Calculated properties

* ordered Rb0.25K0.5Na0.25I (P2/m): GW (G0W0 from r2SCAN) calculated lowest direct band-gap energy E_dir 6.219 eV